We ran RPBE on rescaled r2SCAN geometries on decohesion at a (100) layer of platinum atoms substituting for titanium in titanium nitride in Fm3̄m (2.79 Pt/nm² (1 per 4 in-plane primitive cells), charge-neutral cell, cleaved between planes 2.12 Å apart, Ti and N in the outermost layer of both faces) (remark: not checked against measurements) and found that its change in the relaxed work of separation per Pt atom (its segregation energy from the crystal to the new surface, negative if it embrittles) is -1.88 eV, its relative change in the relaxed work of separation (from the pure crystal's) is -40.4 % and its relaxed work of separation (both faces together) is 1.219 J/m².